Calculated properties

## 10^20.4 cm⁻³ Ga-doped germanium grown at a temperature of 400 °C
HSE (25% exact exchange in Si, 33% in Ge) defect energies with mass action results
remark: an upper limit
log10(compensating charge concentration [cm^-3]): 12